Calculated properties

* Ti substituting for Si at the asymmetric 82° grain boundary (-1 3 -2)/(-1 0 1) in C54 TiSi2, lowest arrangement found, 9.93 antisite atoms per nm², with a the shortest axis and c the longest: DFT (PBEsol) (remark: not checked against measurements; a lower structure may exist; may depend on the cell's size) mean segregation energy E_seg per antisite atom referenced to a substitutional site in bulk TiSi2 (negative = favorable) -1.26 eV